Crystal	Symmetry	System	Functional	Remark	Result
clean (10-10)-oriented GaN surface	-	C atom (bonded to O and 2 C, and to N of the surface) of intact adsorbed hexafluoroacetylacetone (enol), coverage 1.01 per nm²	PBEsol ΔSCF on r²SCAN+rVV10 geometries	its lab check passed, but had no case like this; at best metastable, as a reacted form is lower	core-level C 1s binding energy (from the vacuum level of the adsorbate-free surface, calibrated to one measured line) 292.83 eV
amorphous In-Ga-O with In:Ga = 2:1	-	O atom (neighbours Ga at 1.95 Å (which has 5 O), In at 2.13 Å (6 O), In at 2.16 Å (6 O), In at 2.22 Å (6 O)), defect-free, quenched sample 7	r2SCAN meta-GGA	not checked against measurements; a learned potential made the glass	initial-state O 1s binding-energy shift (relative to its element's mean in the defect-free film) 0.19 eV
shorted metal-ferroelectric-metal structure of Pca2_1 HfO2(001) with Mo(110) as top and bottom electrodes	-	8 cation planes thick, bcc Mo strained to fit the film, abrupt single-domain model, polarization counted from cubic fluorite, with 1/2 N added for each outermost cation at its top interface, polarized away from the top interface, planes counted from the interface that the polarization points away from	r²SCAN+rVV10	not checked against measurements	density of states at the Fermi level in cation plane 7 0.0078 per eV per cation; density of states at the Fermi level in cation plane 8 0.19 per eV per cation
interstitial oxygen in amorphous indium gallium zinc oxide (In:Ga:Zn = 1:1:2)	-	at a site where it rests at charge 0 as a peroxide ion, with O bonded to Ga at 1.93 Å, Zn at 2.04 Å, and O bonded to Ga at 1.89 Å, Zn at 1.97 Å	HSE06 (relaxed in HSE06)	a learned potential made the glass; not checked against measurements, and a related check on crystals missed; the RPA puts such levels lower in energy; one site in one model; includes a lasting rearrangement of the glass	transition level below conduction band (0/-2) 1.39 eV
[Ge(C3H4O3)(OH)4]²⁻ dianion in the aqueous phase	-	octahedral, singlet, ligand bound by 1 alcohol O and 1 carboxyl O; ligand, in any protonation state: L-lactate	B3LYP-D4/C-PCM with no outer waters	-	bond length from Ge to the ligand's alcohol O 1.900 Å; bond length from Ge to the ligand's carboxyl O 2.047 Å; shortest bond length from Ge to hydroxide 1.882 Å; longest bond length from Ge to hydroxide 1.919 Å
an O vacancy near the interface of HfO2 on Si(001)	-	1.1 Å into the amorphous HfO2 from interface 1, the upper (001) face of Si against HfO2	HISS	one site in one model; shallow levels aren't counted	stable charge across the gap of Si 0.00 e
bond scission CH3CH2I* → CH2CH2I* + H* on Mo(110) bearing 1.1 coadsorbed toluene per nm²	-	1.75 nm² cell	r²SCAN+rVV10//rev-vdW-DF2	the same calculation in rev-vdW-DF2 missed its lab check on clean surfaces' barriers; an adsorbed state may be short-lived; the path may rise further; only an estimate, as no saddle converged; further bonds break past the saddle	reverse activation barrier from the separately adsorbed products 0.03 eV
single H atom inserted into amorphous W64B20N16	-	in one cell, at the most stable site, with nearby atoms W 1.83, W 1.85, W 1.89 Å away, without zero-point energy	RPBE on rescaled r²SCAN geometries	not checked against measurements; a learned potential made the glass	solution energy at the most stable site (per atom, from H2 gas) 0.07 eV
β-Si3N4(0001) slab with 6.0 NH2 and 6.0 NH surface sites per nm²	-	reaction Ga-N-H* + AlCl3 → Ga-N-AlCl2* + HCl (next cycle's ligand exchange; following N-H* + GaMe3 → N-GaMe2* + CH4 and then N-GaMe2* + NH3 → N-GaMe(NH2)* + CH4 and then N-GaMe(NH2)* + NH3 → N-Ga(NH2)2* + CH4; the grafted Ga is bonded to one N and one NH2 of the surface), 1.50 nm² cell	r²SCAN+rVV10	-	zero-point correction to the adsorption energy before reaction 0.04 eV
shorted metal-ferroelectric-metal structure of Pca2_1 Hf0.5Zr0.5O2(001) with W(110) as top and bottom electrodes	-	8 cation planes thick, ordered alloy, bcc W strained to fit the film, single domain, polarization counted from cubic fluorite, with Si in place of all the outermost cations at its top interface, polarized away from the top interface	RPBE on r²SCAN+rVV10 geometries	not checked against measurements; an interface reacted	shift of the top interface's electron barrier from the stoichiometric interface's 0.29 eV
V2AlC	P63/mmc	Zn migration by the interstitial mechanism	RPBE on r²SCAN geometries	not checked against measurements	migration barrier (within the (001) plane) 0.38 eV; upper bound on the migration barrier (in all three dimensions) 6.47 eV; solution energy at the highest saddle (against bulk Zn) 3.16 eV
SiHCl3 adsorbed on Si-terminated C54-TiSi2(111) precovered with 13.2 F per nm²	-	1.36 nm² cell	r²SCAN+rVV10//rev-vdW-DF2	the same calculation in rev-vdW-DF2 missed its lab check on clean surfaces; the surface itself rearranges; the layer rearranges into a lower form than its reference; a pose with a barely broken bond is lower; an adsorbed state may be short-lived; the search may have missed a lower arrangement of the layer; may include a further rebuilding of the surface; the layer is metastable	change in adsorption energy from the clean surface (positive if weaker) -0.03 eV
ZrSSe (Se-Zr-S from the bottom) on PtSe2 bilayer in AbC BcA stacking	-	sites lettered from the bottom, anions in capitals, strained to a common lattice	r²SCAN+rVV10	not checked against measurements	valence band maximum relative to the vacuum above (at 0.21 of the way from Γ to K) -5.892 eV; share of the valence band maximum on layer 1 from the bottom 84 %; share of the valence band maximum on layer 2 from the bottom 16 %; conduction band minimum relative to the vacuum above (at M) -5.175 eV; share of the conduction band minimum on layer 1 from the bottom 1 %; share of the conduction band minimum on layer 2 from the bottom 99 %
monoclinic zirconium(IV) oxide	-	carbon-on-oxygen substitution paired with a chlorine-on-oxygen substitution, charge 0, spin 1/2, on the O site with 4 Zr at a mean 2.21 Å and the O site with 3 Zr at a mean 2.09 Å, about C1 symmetry, nucleus: Zr with 6 O at 2.03 to 2.22 Å and 1 Cl at 2.44 Å, 4.71 Å from the atom with the most spin	HSE06 hybrid DFT	this charge is never the stable one; the isotropic part is numerically unsure by about 3 MHz; the isotropic part lacks core polarization	isotropic ⁹¹Zr hyperfine coupling a -13.6 MHz
Si vacancy near the interface of SiO2 on the polar faces of 4H-SiC (model 3)	-	3.2 Å into the 4H-SiC from interface 1, the Si face, (0001), of 4H-SiC against SiO2, at a site bonded to 4 C	HISS	one site in one model; one charge is only metastable; the same calculation in HSE06 missed its lab check	transition level above valence band of 4H-SiC (-3/-4) 3.76 eV
BN	F-43m	O on N's site next to Si on B's site, charge +1, spin 1/2, about Cs symmetry	HSE06 hybrid DFT	this charge is never the stable one	net spin on all the B atoms 0.55 electrons; net spin on all the N atoms 0.16 electrons; net spin on all the O atoms 0.12 electrons; net spin on all the Si atoms 0.16 electrons
intermediate of the gas-phase ligand exchange Co(Me-amd)2 + AlH3 → CoH(Me-amd) + AlH2(Me-amd)	-	quartet, with both the old and the new bonds; Me-amd: N,N'-dimethylacetamidinate	ωB97X-D3(BJ)	-	entropy at 298 K and 1 bar relative to the separated reactants -175.1 J/(mol K); Co-Al distance (additional bond between the two reactants) 2.45 Å; Co-Al Mayer bond order (additional bond between the two reactants) 0.41; Co-H distance (additional bond between the two reactants) 1.86 Å; Co-H Mayer bond order (additional bond between the two reactants) 0.29; total Hirshfeld charge on the first reactant's atoms 0.07 e
a-HfO2 on monolayer WSe2	-	O atom (bonded to 3 Hf at 2.14 to 2.23 Å; 5.1 Å from the defect's centre; 2.8 Å into the amorphous HfO2 from the interface) at interstitial H (charge -1; 1.2 Å into the amorphous HfO2 from the interface) in a stack	PBEsol ΔSCF on HSE06+D3(BJ) geometries	atoms' shifts narrowly missed their lab check; one small model of the interface	core-level O 1s binding-energy shift (relative to the mean line inside the amorphous HfO2 without the defect) -0.41 eV; initial-state part of the O 1s shift (relative to the mean line inside the amorphous HfO2 without the defect) -0.32 eV; final-state (screening) part of the O 1s shift (relative to the mean line inside the amorphous HfO2 without the defect) -0.09 eV
Q³ α-cristobalite SiO2(101) surface (4.9 SiOH nm⁻²)	-	band of the O-H stretch of hydrogen-bonded OH bonded to Si (one mode per cell) at the reacting site after the step O-SiMe3* + AlMe2(OiPr) → O-AlMe(OiPr)* + SiMe4 (earlier: SiMe3(NMe2) binds at O-H and loses NMe2 as HNMe2), 1.6 nm² cell	DFT (PBEsol)	not checked against measurements; the product may have lower forms; rough, from few k-points	infrared intensity (per cell, summed over both in-plane directions) 2300 km/mol
Si on Se's site in free-standing monolayer 1T-HfSe2	-	-	dielectric-dependent range-separated hybrid r²SCAN	depends on the cell's size; such values missed their lab check	transition level above valence band (0/-1) 1.23 eV; transition level below conduction band (0/-1) 0.82 eV; transition level relative to the vacuum level (0/-1) -5.26 eV
W adatom on the Si/W-terminated (110) surface of C11b WSi2	-	ideal cut	DFT (PBEsol)	the same calculation in r2SCAN missed its lab check on pure metals' adatoms; its lowest form is W on Si's site plus Si adatom; this ideal face wouldn't be stable in equilibrium	migration barrier (along [-110]) 2.19 eV; migration barrier counted from the lowest metastable state on its path (along [-110]) 0.34 eV; migration barrier (across [-110]) 2.16 eV; migration barrier counted from the lowest metastable state on its path (across [-110]) 0.32 eV
amorphous In-Ga-Zn oxide (In:Ga:Zn = 5:1:3)	-	Ga atom (neighbours O at 1.82, 1.85, 1.85 and 2.00 Å; nearest metal Zn at 2.83 Å; 1.77 Å from the defect) at an O vacancy (charge +2; the missing O was bonded to 1 In, 1 Ga and 1 Zn; nearest metals Ga at 1.8 Å, Zn at 2.1 Å, In at 2.4 Å, Zn at 3.3 Å and In at 3.4 Å)	LAK ΔSCF on r²SCAN geometries	not checked against measurements; a learned potential made the glass; without the cell's charged background, about 0.2 eV higher per unit of positive charge	core-level Ga 2p binding-energy shift (relative to its element's mean in the defect-free film) 0.37 eV
clean GaAs (110) facet	-	reaction SbH3(g) → SbH2* + H* (dissociative adsorption; SbH2 goes to the Ga atom and H to the As atom) at two bonded surface atoms (bare Ga and bare As), 1.35 nm² cell	rev-vdW-DF2//r²SCAN+rVV10	not checked against measurements	adsorption energy before reaction (negative if bound) -0.51 eV; reaction energy (from the separated reactants to the product) -0.30 eV; reaction energy (from the separated reactants to the product, at the best site found) -0.88 eV
migration of the N atom deeper into PtSi at its Si-terminated (011) surface	-	axes b < a < c, 1.3 N atoms/nm², from its most stable site on the surface to that up to 2.37 Å deep	r²SCAN+rVV10 on rescaled rev-vdW-DF2 geometries	not checked against measurements; metastable, as a structure with a displaced host atom lies lower; the saddle leads to a state with a displaced host atom; not the effective barrier, as the route passes a lower minimum that would trap the atom	energy of the saddle point relative to the starting site (without zero-point energy) 1.28 eV
monoclinic HfO2(001) slab supported on non-crystalline SiO2	-	Hf atom (bonded to 5 O at 1.94 to 2.21 Å; 2.7 Å from the defect's centre; 1.3 Å into the monoclinic HfO2 from the interface) at interstitial H (charge +1; 0.5 Å into the amorphous SiO2 from the interface) in a stack	r²SCAN ΔSCF on HSE06 geometries	atoms' shifts narrowly missed their lab check; one small model of the interface; the frozen core made Hf's shifts 21% too large in test molecules	core-level Hf 4f binding-energy shift (relative to the same atom without the defect) 1.01 eV
beta-gallium sesquioxide	-	nitrogen-on-oxygen substitution paired with a silicon-on-gallium substitution, charge 0, at a 4-fold site of O and a 4-fold site of Ga, Cs symmetry, local vibrational mode: the 2nd highest of 4	r2SCAN meta-GGA	may lie within the host's longitudinal optical band	share of the mode's kinetic energy (on the defect's Si) 0.37; share of the mode's kinetic energy (on an O 1.67 Å from the defect's Si, the higher in share of 2 such) 0.25; share of the mode's kinetic energy (on an O 1.67 Å from the defect's Si, the lower in share of 2 such) 0.25
IM3 in the aqueous-phase attack of H3PO4 on the Si-N bond of SiF3-NHCH3 (SiCN cluster model)	-	3 further explicit waters, etchant at 1 mol/L, associative path; at this point: adduct	B3LYP-D4/C-PCM	-	Si-N distance (bond to the leaving group) 1.932 Å
amorphous Ga-Zn-O with Ga:Zn = 2:1	-	Ga atom (bonded to 4 O at 1.84 to 1.89 Å) (the higher in coupling of 2 such), defect-free, quenched sample 5	HSE06 on r²SCAN geometries	such values missed their lab check; a learned potential made the glass	quadrupole coupling C_Q of ⁷¹Ga -13.0 MHz
4H-carborundum	-	carbon-on-silicon antisite defect paired with a chlorine-on-carbon substitution, on the hexagonal site of C and the quasi-cubic site of Si, net spin 1 μB at charge +2 and 0 μB at charge +1, in a metastable form at charge +2	DD-r²SCAN	-	mass-weighted displacement ΔQ between the charge states (+2/+1) 1.19 amu^½ Å; largest displacement of an atom between the charge states (+2/+1) 0.22 Å
the gas-phase protolysis Pt(CH3)3Cp + HBr → Pt(CH3)2CpBr + CH4	-	-	transition-state theory with Eckart tunneling on PBE0-D3(BJ)//ωB97X-D3(BJ)	the same calculation in ωB97M-V missed its lab check on rates	log10 of the rate constant in cm³ molecule⁻¹ s⁻¹ (100 °C, high-pressure limit) -27.5; log10 of the rate constant in cm³ molecule⁻¹ s⁻¹ (200 °C, high-pressure limit) -24.6; log10 of the rate constant in cm³ molecule⁻¹ s⁻¹ (300 °C, high-pressure limit) -22.7; log10 of the rate constant in cm³ molecule⁻¹ s⁻¹ (400 °C, high-pressure limit) -21.3
monoclinic hafnium(IV) oxide	-	scandium-on-hafnium substitution paired with a tantalum-on-hafnium substitution, charge 0, atom: Ta with 7 O at 1.93 to 2.22 Å, part of the defect	HSE06 ΔSCF on r²SCAN geometries	such values missed their lab check, which had only other elements; the frozen core may make Ta's shifts 10 to 20% too large	core-level Ta 4f binding-energy shift (relative to Ta on Hf's site at charge +1) -0.29 eV
bare Cu(111)	-	one impact of a neutral 35 eV Ar atom, incident along the normal, aimed at a point 0.1 Å from the middle of the widest gap between the top atoms, on a line that passes 1.36 Å from Cu at the top and 1.47 Å from Cu at the top, slab at 0 K, depths below the host's highest atom, negative above it	r²SCAN molecular dynamics	one trajectory, not a mean	distance from the projectile to its nearest atom (at 1 fs) 3.96 Å; distance from the projectile to its nearest atom (at 6 fs) 3.36 Å; distance from the projectile to its nearest atom (at 11 fs) 2.78 Å; distance from the projectile to its nearest atom (at 16.1 fs) 2.24 Å; distance from the projectile to its nearest atom (at 21.4 fs) 1.79 Å; distance from the projectile to its nearest atom (at 26.3 fs) 1.58 Å